First-principles data

We ran PET-MAD-S 1.6 (machine-learned potential) on cubic Ti₆SiAs [Pm-3, no. 200] and found that its arithmetic mean of the Voigt and Reuss shear moduli is 54.39 GPa, its VRH Young's modulus is 140.7 GPa, its elastic stiffness c11 is 202.2 GPa, its elastic stiffness c12 is 69.30 GPa, its elastic stiffness c44 is 47.57 GPa and its VRH Poisson's ratio is 0.293.

When monoclinic Sr₂Bi₂O₂S₃ [C2/m, no. 12] is calculated with PBEsol, the static relative permittivity is 38.1.

We ran HSE06 on monoclinic AuCu₂ [C2/m, no. 12] and found that its calculated band-gap energy is 0.00 eV.

When rhombohedral V₂Mo₃ [R-3m, no. 166] is calculated with HSE06, the bulk modulus K is 258 GPa.

We ran r2SCAN+D3(BJ)-ATM on orthorhombic LaNbO₄ (lanthanum orthoniobate) [Cmc2₁, no. 36] and found that its ε_∞ (isotropic average) is 5.007 and its polarization-averaged long-wavelength refractive index is 2.238. In the lab, LaNbO4 (fergusonite, C2/c) shows a refractive index of 2.094 (single crystal, middle principal value).

When Mg2CdSe2Te [Cmc21] (-3% uniaxial strain along [100]) is calculated with PBEsol, the frequency of the lowest Γ-point optical mode (negative values denote imaginary frequencies) is 35.84 cm-1, the ε_∞ (isotropic average) is 5.881 and the polarization-averaged long-wavelength refractive index is 2.425.

We ran HSE06 on orthorhombic Rb₂LiBi [Cmcm, no. 63] (+1% biaxial strain parallel to (001)) and found that its atomic volume is 42.2 Å^3/atom.

We ran r2SCAN on trigonal diyttrium dioxide sulfide and found that its frequency of the lowest Γ-point optical mode (negative values denote imaginary frequencies) is 141.2 cm-1.

We ran r2SCAN on orthorhombic CSiGe₂ [Pmm2, no. 25] and found that its DOS near E_F (about ±0.2 eV) is 0.205 states/eV per atom and its Fermi-surface average of v_F is 9.462 10⁵ m/s.

When cubic PdNiInSn [F-43m, no. 216] is calculated with PBEsol, the bulk modulus K is 129 GPa.

We ran r2SCAN-L on CsLi2TeCl [I4mm] and found that its calculated smallest direct gap is 3.103 eV.

We ran MACE-MPA-0 (machine-learned potential) on trigonal K₂TeO₃ (potassium tellurate(IV)) [P321, no. 150] and found that its heat of formation is -1.66 eV per atom.